First-principles data

Crystal	Symmetry	Case	Functional	Calculated bandgap energy [eV]	expt.
Ag₂BaBi₂	P2₁/m	-	DFT (LDA)	0.0	-
Pt₃Si (001) surface	Pnma	8.3 Å slab	hybrid DFT (HSE06)	0.0	-
GeS₂ (010) surface	Fdd2	9.4 Å slab	hybrid DFT (HSE06)	2.6	bulk GeS2 (phase not stated): band gap 3.4 eV
Cu₂In₂S₃Se₂Zn	Cm	-	hybrid DFT (HSE06)	0.8	-
Mg2NbSb3	Cmcm	-	mBJ+SOC	0.0	-
AlAsC₂Mn₄ (112̄0) surface	P6̄m2	7.3 Å slab	HISS	0.0	-
AgCuS6	C2/m	sheet, 1 layer	HSE06+D3(BJ)	0.0	-
Ag₂GeHgO₂Te₂	C2	-	HSE12	0.8	-